- Au1 Co1 Cu1 In3 [P3̄m1]: MACE-MPA-0 (machine-learned potential) (remark: without LO-TO splitting) highest phonon wavenumber at q = 0 (without LO–TO splitting) 210 cm-1
- C₁₁H₆ClO₃P [P1̄], under 1.5 GPa: r2SCAN+D3(BJ) (remark: without LO-TO splitting) highest phonon wavenumber at q = 0 (without LO–TO splitting) 3285 cm-1
- C12H10Cl2CdN2O4 [P-1]: rVV10 (remark: without LO-TO splitting) highest phonon wavenumber at q = 0 (without LO–TO splitting) 3124 cm-1
- Fe2 O12 Te3 [P2₁/c]: PBEsol (remark: not the ground state; without LO-TO splitting) highest phonon wavenumber at q = 0 (without LO–TO splitting) 825 cm-1
- Cu1 Fe2 Pd1 Te8 [C2/m]: MACE-MPA-0 (machine-learned potential) (remark: without LO-TO splitting) highest phonon wavenumber at q = 0 (without LO–TO splitting) 190 cm-1
- Be1 Mg3 N2 O1 [P4/mmm]: HSE06 (remark: without LO-TO splitting) highest phonon wavenumber at q = 0 (without LO–TO splitting) 1323 cm-1
- C₂₈H₁₂F₄N₄O₂S₂ [P1̄], under 1 GPa: PET-MAD-S 1.6+D3(BJ) (machine-learned potential) (remark: without LO-TO splitting) highest phonon wavenumber at q = 0 (without LO–TO splitting) 3207 cm-1
- Fe5 Ga1 Ni6 [C2/m]: PBEsol (remark: without LO-TO splitting) highest phonon wavenumber at q = 0 (without LO–TO splitting) 302 cm-1
- Ge2 In3 O14 Sr3 Ta1 [P321]: PBEsol (remark: without LO-TO splitting) highest phonon wavenumber at q = 0 (without LO–TO splitting) 762 cm-1
- Cu2 Mo1 Se4 [I4̄2m]: LDA (remark: without LO-TO splitting) highest phonon wavenumber at q = 0 (without LO–TO splitting) 341 cm-1
- Pb1 S4 Se2 Zn5 [P3m1]: PET-OMat-S (machine-learned potential) (remark: without LO-TO splitting) highest phonon wavenumber at q = 0 (without LO–TO splitting) 302 cm-1
- Cu5Zn2Ga [I4/mmm]: MACE-MPA-0 (machine-learned potential) (remark: without LO-TO splitting) highest phonon wavenumber at q = 0 (without LO–TO splitting) 205 cm-1
- Ag2 Al1 Cu5 [C2/m]: PET-OMat-S (machine-learned potential) (remark: without LO-TO splitting) highest phonon wavenumber at q = 0 (without LO–TO splitting) 256 cm-1
- Mg2Zn5O7 [Imm2], Imm2 order with 29% unlike pairs: rigid-ion Morse (force field) (remark: without LO-TO splitting) highest phonon wavenumber at q = 0 (without LO–TO splitting) 685 cm-1
- Na3CrO4 [I-42m]: SevenNet-0 (machine-learned potential) (remark: without LO-TO splitting) highest phonon wavenumber at q = 0 (without LO–TO splitting) 731 cm-1
- Au5 Cd1 Pd6 [P2/m]: PBEsol (remark: without LO-TO splitting) highest phonon wavenumber at q = 0 (without LO–TO splitting) 196 cm-1
- F6 Ga1 In1 Mn1 [P312]: LDA (remark: without LO-TO splitting) highest phonon wavenumber at q = 0 (without LO–TO splitting) 524 cm-1
- Mo1 S6 Se2 Sn3 [C2/m]: MACE-MPA-0 (machine-learned potential) (remark: without LO-TO splitting) highest phonon wavenumber at q = 0 (without LO–TO splitting) 283 cm-1
- C₁₆H₁₀ZnN₄O₂ [P1̄]: rVV10 (remark: without LO-TO splitting) highest phonon wavenumber at q = 0 (without LO–TO splitting) 3121 cm-1
- Bi1 Zr1 [P2₁3]: PET-OMAD-S (machine-learned potential) (remark: without LO-TO splitting) highest phonon wavenumber at q = 0 (without LO–TO splitting) 179 cm-1
- Br4 Ca1 K2 [I4/mmm]: PET-OMat-S (machine-learned potential) (remark: without LO-TO splitting) highest phonon wavenumber at q = 0 (without LO–TO splitting) 213 cm-1
- Pd3Se2 [R32]: SevenNet-l3i5 (machine-learned potential) (remark: without LO-TO splitting) highest phonon wavenumber at q = 0 (without LO–TO splitting) 153 cm-1
- Ag2 Li1 S3 Se1 V1 [Cm]: r2SCAN (remark: without LO-TO splitting) highest phonon wavenumber at q = 0 (without LO–TO splitting) 459 cm-1
- CsKInBi [R3m]: r2SCAN (remark: without LO-TO splitting) highest phonon wavenumber at q = 0 (without LO–TO splitting) 147 cm-1
- Fe1 Hf1 Pt1 Si2 [I4̄m2]: PBEsol (remark: without LO-TO splitting) highest phonon wavenumber at q = 0 (without LO–TO splitting) 566 cm-1
- ordered Ga₀.₅Al₀.₅Se [I4/mcm]: PBEsol (remark: without LO-TO splitting) highest phonon wavenumber at q = 0 (without LO–TO splitting) 403 cm-1
- N4 Sr1 Ti2 Zn1 [P4mm]: PBEsol (remark: without LO-TO splitting) highest phonon wavenumber at q = 0 (without LO–TO splitting) 843 cm-1
- Cu1 P1 Pt5 [P4/mmm]: LDA (remark: without LO-TO splitting) highest phonon wavenumber at q = 0 (without LO–TO splitting) 366 cm-1
- BaNbP2 [R-3m]: rev-vdW-DF2 (remark: without LO-TO splitting) highest phonon wavenumber at q = 0 (without LO–TO splitting) 329 cm-1
- Cd1 Hg1 S1 Se1 [P3m1]: MACE-MPA-0 (machine-learned potential) (remark: without LO-TO splitting) highest phonon wavenumber at q = 0 (without LO–TO splitting) 223 cm-1
- Ca6 Eu1 [R3̄]: PET-OMat-S (machine-learned potential) (remark: without LO-TO splitting) highest phonon wavenumber at q = 0 (without LO–TO splitting) 139 cm-1
- Cr4CoGaS8 [F-43m]: MACE-MPA-0 (machine-learned potential) (remark: without LO-TO splitting) highest phonon wavenumber at q = 0 (without LO–TO splitting) 328 cm-1